Computed values

## Ba3Mo2O8 in C2/c, No. 15
r²SCAN+U results
remark: the magnetic order is undecided
magnetization M: 0.15 Bohr magnetons per atom

## CdInPS in R3m, No. 160
HSE06 results
magnetization M: 0.00 Bohr magnetons per atom

## PbSn2PoTe2 in I4/mmm, No. 139
r²SCAN+rVV10 results
magnetization M: 0.00 Bohr magnetons per atom

## barium peroxide (BaO2) in Pnnm, No. 58
r2SCAN results
magnetization M: 0.00 Bohr magnetons per atom

## Dy6MgSc2HfS14 in P2/m, No. 10
r²SCAN+rVV10 results
remark: 4f moments left out
magnetization M: 0.00 Bohr magnetons per atom

## W3TeO12 in R-3, No. 148
r²SCAN+U results
magnetization M: 0.00 Bohr magnetons per atom

## GeB39As37Te in P3, No. 143
HSE06 results
magnetization M: 0.00 Bohr magnetons per atom

## Cs3YBiSb in Pccm, No. 49
r2SCAN results
magnetization M: 0.00 Bohr magnetons per atom

## Sc2HfSe4 in Cmmm, No. 65
r2SCAN results
magnetization M: 0.00 Bohr magnetons per atom

## MAB phase Mo2AlB2
r²SCAN+rVV10 results
magnetization M: 0.00 Bohr magnetons per atom

## GaAlF6 in R-3
r2SCAN results
magnetization M: 0.00 Bohr magnetons per atom

## BeW6O12 in R-3, No. 148
r2SCAN results
magnetization M: 0.00 Bohr magnetons per atom